tetragonal Nb2MoWO10 [P-4m2, tetragonal] by r2SCAN+rVV10 (remark: doubtful: it includes the strain energy of another functional's geometry) → ΔH_mix relative to NbMoO5 (P4/nmm) and NbWO5 (P4/nmm) -1.383 meV atom⁻¹